First-principles data

## Ta5VSb2 (P-4m2)
r²SCAN results
remark: metallic, and in good metals electrons carry most of the heat
bulk over shear modulus: 2.18
longitudinal sound speed: 4.75 km/s
transverse sound speed: 2.53 km/s
mean sound speed: 2.83 km/s
Debye temperature: 322 K
minimum lattice thermal conductivity: 0.80 W/(m K)

## Na2AlRh2O6 (C2/m)
HSE06 results
sizes of the largest moments within atomic spheres (Rh): 0.32 μB
sizes of the largest moments within atomic spheres (O): 0.10 μB

## Nb$_{2}$CrMn (P4/mmm, No. 123)
r²SCAN results
field gradient Vzz (Nb): 0.85 ×10²¹ V/m²
field gradient's asymmetry (Nb): 0.46
quadrupole coupling size (Nb): 6.58 MHz
highest NQR line (Nb): 1.08 MHz
field gradient Vzz (Cr): -0.57 ×10²¹ V/m²
field gradient's asymmetry (Cr): 0.00

## tetragonal chalcocite (cuprous sulfide)
r²SCAN results
shear modulus: 32.2 GPa
Young's modulus: 87.5 GPa
Poisson ratio: 0.36
density: 6.05 g/cm³
hydrostatic bulk modulus: 102 GPa
universal anisotropy index: 0.29
measured: density 5.93 g/cm³ (tetragonal, quenched high-pressure form, specific gravity)

## La$_{4}$Ag$_{3}$Zn$_{2}$ (P$\bar{3}$m1, No. 164)
r²SCAN results
states at the Fermi level per eV per atom of its element (La 5d): 1.15
states at the Fermi level per eV per atom of its element (La 4f): 0.13
states at the Fermi level per eV per atom of its element (Ag 4d): 0.068
states at the Fermi level per eV per atom of its element (Zn 3d): 0.014

## calcium titanium oxide (Imma, No. 74)
r²SCAN results
electron density of states mass: 1.6 m_e
effective density of conduction states at 300 K: 5.1e+19 per cm³
distance to the next conduction band: 0.03 eV
hole mass: 1.8 m_e
hole density of states mass: 3.6 m_e
effective density of valence states at 300 K: 1.7e+20 per cm³

## MgRh6Ge4 (P-6m2)
r²SCAN results
electrons per atom (filled shells, Rh 4d): 8.4
band centre from the Fermi level (filled shells, Rh 4d): -2.54 eV
electrons per atom (filled shells, Ge 4s): 1.4
band centre from the Fermi level (filled shells, Ge 4s): -9.40 eV
electrons per atom (filled shells, Ge 4p): 2.7
band centre from the Fermi level (filled shells, Ge 4p): -4.05 eV

## SrCu$_{2}$SiS$_{4}$ (I222, No. 23)
r²SCAN results
electrons per atom (filled shells, Cu 3d): 9.8
band centre from the valence band top (filled shells, Cu 3d): -2.40 eV
electrons per atom (filled shells, Si 3p): 2.2
electrons per atom (filled shells, S 3p): 4.9
band centre from the valence band top (filled shells, S 3p): -4.45 eV

## Tl$_{2}$PbFeBr$_{6}$ (P$\bar{1}$, No. 2)
r2SCAN+U+rVV10 results
electron mass (at 10° from the normal to the ac plane): 1.3 m_e
electron mass (at 10° from c): 1.6 m_e
electron mass (at 7° from a): 1.9 m_e

## Ag$_{2}$Zn$_{3}$Al (C2/c, No. 15)
r²SCAN results
mean Bader basin volume (Ag): 18.5 Å³
mean Bader basin volume (Zn): 14.5 Å³
mean Bader basin volume (Al): 12.2 Å³

## RhPt$_{2}$Cu (P4/mmm, No. 123)
r²SCAN results
states at the Fermi level per eV per atom of its element (Rh 4d): 1.21
states at the Fermi level per eV per atom of its element (Pt 5d): 0.63
states at the Fermi level per eV per atom of its element (Cu 3d): 0.28

## Ni$_{2}$O(SO$_{4}$) (C2/m, No. 12)
r2SCAN+U shifted to the HSE06 gap results
refractive index at 589 nm (at 8° from c): 1.74
refractive index at 589 nm (nearly perpendicular to the bc plane): 1.76
refractive index at 589 nm (along b): 1.76

## Ni$_{7}$ZnAs$_{2}$ (I4/mmm, No. 139)
r²SCAN results
permittivity at 633 nm (ε1): -8.9
permittivity at 633 nm (ε2): 19

## La2HfSe5 (Pnma)
r²SCAN results
mean Bader charge (La): 1.84 e
mean Bader charge (Hf): 2.10 e
mean Bader charge (Se): -1.16 e

## Y-124 (Y-124)
r²SCAN results
electrons per atom (filled shells, O 2p): 5.1
band centre from the Fermi level (filled shells, O 2p): -3.17 eV

## Ba4AsTe2Cl (P2/m)
r2SCAN+rVV10 results
hole mass (along b): 0.43 m_e
hole mass (along [101]): 0.57 m_e
hole mass (at 2° from [10−1]): 2.6 m_e